Computed values

Crystal, Symmetry, Method, Remark, Energy relative to the composition-weighted average of CaCu6Ge2 and CaZn6Ge2 in their P4/mmm forms [meV per atom]
tetragonal Ca2ZnCu11Ge4, "I4/mmm, No. 139", HSE06 hybrid DFT, doubtful, -27.42